TaTi3Se8 in P-3m1, trigonal, neutral selenium vacancy (site 2 of 4), 36-atom supercell, referenced to the pure elements | optB88-vdW (remark: doubtful: it includes the strain energy of another functional's geometry) | defect formation energy: 2.26 eV